- S (P3221), +1.5% uniaxial strain along [0001], other dimensions held: r²SCAN+D3(BJ) E(ε) − E(0) 2.220 meV atom⁻¹, uniaxial stress (+ tensile, − compressive) 2.125 GPa
- rhombohedral Bi₂Se₂Te (R3m, No. 160), +1% equibiaxial strain in (0001): r²SCAN+D3(BJ) E(ε) − E(0) 1.514 meV atom⁻¹, half-trace of the in-plane stress tensor (compression negative) 0.797 GPa
- trigonal TlNiAlF₆ (P312, No. 149), +3.6% equibiaxial strain in (0001): MACE-MPA-0 (machine-learned potential) E(ε) − E(0) 14.29 meV atom⁻¹, half-trace of the in-plane stress tensor (compression negative) 3.840 GPa
- orthorhombic La₂AlSi (Amm2, No. 38), -4.5% equibiaxial strain in (010): PET-OMat-S (machine-learned potential) E(ε) − E(0) 34.12 meV atom⁻¹, half-trace of the in-plane stress tensor (compression negative) -4.593 GPa